With r2SCAN meta-GGA, we obtain for a (001)-oriented triclinic CdI$_2$Se$_3$ surface (#2) a surface energy γ of 0.02 J/m².
Calculations on the (021) surface of Cu3B2O6 (Cmmm) with r2SCAN+U+rVV10 yield an IP of 6.28 eV.
Calculations on monoclinic BCuF$_6$ (#14) with r2SCAN+rVV10 yield a largest atom-resolved magnetic moment of 1.15 Bohr magnetons, a saturation magnetisation μ_0M_s of 0.00 T and an energetic preference for ferromagnetism over the lowest-lying alternative ordering of -96 meV per magnetic atom.
With r2SCAN meta-GGA, we obtain for tetragonal Hf$_2$Sb (#139) a total magnetic moment per atom of 0.00 Bohr magnetons per atom.
With r2SCAN+rVV10, we obtain for hexagonal Cs$_5$Ga$_{30}$La$_2$Th$_{10}$ (#191) a ΔH$_f$ of -0.57 eV per atom.
Calculations on the (01-11) surface of Fe2Ga (P-3m1) (slab: large) with the study of adsorption in BEEF-vdW (on RPBE's structures) yield a σ$_{BEEF}$-vdW(ΔE$_{ads}$(H)) of 0.06 eV, a σ$_{BEEF}$-vdW(ΔE$_{ads}$(Cl)) of 0.14 eV and a BEEF-vdW ensemble uncertainty in the adsorption energy difference between H and Cl of 0.14 eV.
Calculations on Mo5N8 (P2/m) with r2SCAN meta-GGA yield a total magnetic moment per atom of 0.00 Bohr magnetons per atom.
With r2SCAN meta-GGA, we obtain for tetragonal Co$_4$Ga$_5$OsRu$_2$ (#123) a ΔH$_f$ of -0.15 eV per atom.